Simulation summary

- B2 CoFe in Pm-3m, V substituting for Co, 1 in 16: PBEsol (remark: doubtful) substitution energy E_sub -0.04 eV
- 6H-barium ruthenate, K_Ba (site 1 of 2), 1 in 6: HSE06 substitution energy E_sub 3.50 eV
- InAl6P4As3 in R3m, S_P (site 3 of 4), 1 in 12: r²SCAN substitution energy E_sub 0.60 eV
- hexagonal hafnium diboride, Mn_Hf, 1 in 8: LDA (remark: doubtful: it includes the strain energy of another functional's geometry) substitution energy E_sub 3.84 eV
- Al2B3As3Sb2 in C2, Ga_Al (site 2 of 2), 1 in 10: r²SCAN substitution energy E_sub 0.07 eV
- Sc5CSe4 in I4/m, S_Se, 1 in 12: LDA (remark: doubtful: it includes the strain energy of another functional's geometry) substitution energy E_sub -0.82 eV
- Cd7Se6Te in R3m, Ag substituting for Cd (site 5 of 7), 1 in 21: r²SCAN+D3(BJ)-ATM (remark: doubtful: it includes the strain energy of another functional's geometry) substitution energy E_sub 1.97 eV
- Li2Ta2Se3S in P3m1, As substituting for Se (site 3 of 3), 1 in 12: HSE06 substitution energy E_sub 1.24 eV
- IrAl2 in P31m, Zn substituting for Al (13-fold site), 1 in 36: HSE06 (remark: doubtful: it includes the strain energy of another functional's geometry) substitution energy E_sub 0.88 eV
- La3Ga4Cl in I4/mcm, In_Ga, 1 in 16: r²SCAN+SOC substitution energy E_sub 0.28 eV
- CaScAsO in Pmma, S_O, 1 in 8: mBEEF (remark: doubtful: it includes the strain energy of another functional's geometry) substitution energy E_sub 3.72 eV
- Ta3MoZn8 in P3m1, Ga_Zn (site 1 of 4), 1 in 24: HSE06 substitution energy E_sub -0.51 eV